Crystal	Space group	Theory	Remark	Formation energy per atom [eV/atom]
tetragonal WVPd$_{4}$	P4/mmm	r²SCAN	-	-0.14
monoclinic Ga$_{2}$CrN$_{3}$	C2/m	r²SCAN	-	-0.39
orthorhombic Ba$_{2}$SrS$_{3}$	Immm	LDA	-	-2.24
monoclinic Ba$_{5}$SrSe$_{2}$Te$_{4}$	C2/m	PBEsol	-	-1.86
monoclinic SiGe$_{5}$P$_{6}$	Cm	rVV10	-	-0.02
Na3AuTe2	R-3c	HSE06	doubtful: it includes the strain energy of another functional's geometry	-0.86
hexagonal ZrAuGa	P6$_{3}$mc	rSCAN	-	-0.69
trigonal ordered ZrSSe$_{0.5}$Te$_{0.5}$	P3m1	RPA@r2SCAN	-	-1.51
monoclinic Cd$_{5}$ZnSe$_{4}$Te$_{2}$	Cm	r²SCAN	-	-0.69
cubic Ti$_{6}$ZnGa	Pm$\bar{3}$	HSE06	-	-0.18
tetragonal Ca$_{4}$GaSb	P4/mmm	HSE06	doubtful: it includes the strain energy of another functional's geometry	-0.65
CaMgScIn	F-43m	MS2	-	-0.27
RuRh4Al5	P4/mmm	r²SCAN	-	-1.11
rhombohedral AgPbSeI	R3m	PBEsol	-	-0.41
orthorhombic ordered Hf$_{0.75}$Zr$_{0.25}$N	Cmmm	MACE-MPA-0 (machine-learned potential)	-	-1.80
tetragonal ordered In$_{0.5}$Ga$_{0.5}$As	P4/nmm	PBEsol	-	-0.01